First-principles data

Formula; Space group; System; Functional; Remark; Result
hexagonal CoNiCu₂; P-6m2; -; r2SCAN; -; "mean density of states in a window of roughly ±0.4 eV centred on EF 0.757 states/eV per atom; spin polarization P close to the Fermi level -50.18 %; largest atomic spin magnetic moment 1.937 Bohr magnetons"
triclinic Pb₂SnSeTe₂; P1; neutral Se vacancy (next to 3 Pb and 3 Sn), pure-element reservoirs, 24-atom supercell; r2SCAN; doubtful: it includes the strain energy of another functional's geometry; energy of formation 2.3 eV
NaSrRhF6; P312; La substituting for Sr, 25% La; LDA; -; "total spin moment per cell 1 Bohr magnetons; largest atomic spin magnetic moment 0.379 Bohr magnetons"
Mo9NiSi6; C2; neutral Mo vacancy (6-fold site), 32-atom cell, from the pure elements; HSE06; doubtful: it includes the strain energy of another functional's geometry; energy of formation 0.7 eV
Cd5ZnS5Te; P3m1; neutral Cd vacancy (site 5 of 5), 36-atom cell, from the pure elements; r2SCAN; -; energy of formation 1.8 eV
RhPt4Cu7; P-3m1; Au substituting for Cu (site 4 of 4), 14.3% Au; HSE06; -; mean density of states in a window of roughly ±0.4 eV centred on EF 0.410 states/eV per atom
Zr5TiNbBi; Amm2; -; PBEsol; doubtful: the cell and its end members may not have kept one structure; energy of mixing ΔE_mix (reference states: Ti₆NbBi and Zr₆NbBi, both in space group Amm2) 2.133 meV atom⁻¹
Mg2Au3Bi; P4/mmm; -; r2SCAN; -; mean density of states in a window of roughly ±0.2 eV centred on EF 0.344 states/eV per atom
cubic WSTe(001) slab; F-43m; d_slab = 5.1 Å; HSE12s; doubtful: it includes the strain energy of another functional's geometry; γ_surf 0.4 J m⁻²
orthorhombic Fe₂Co₃PtNi₂; Cmmm; -; r²SCAN+rVV10; doubtful: it includes the strain energy of another functional's geometry; enthalpy of formation -0.1 eV atom⁻¹
orthorhombic CuSbS(010) slab; Pnma; d_slab = 7.9 Å; PBEsol; -; γ_surf 0.4 J m⁻²
monoclinic NbW₄Mo; C2/m; -; PBEsol; -; bulk modulus B 293 GPa
Ni5Ge; -; (100) film, about 11 Å thick, with Pt for the outermost Ni; PBEsol; -; net spin moment 0.1 μB/atom
WMo9; P4/mmm; -; r2SCAN; -; mean density of states in a window of roughly ±0.4 eV centred on EF 0.587 states/eV per atom
YScAu2Ga2; -; (11-20) film, about 9 Å thick, with Cu for the outermost Au; rev-vdW-DF2; -; electron work function 4.3 eV
orthorhombic TaMo(001) slab; Pmmm; d_slab = 11.4 Å; HSE06; -; calculated band gap 0.0 eV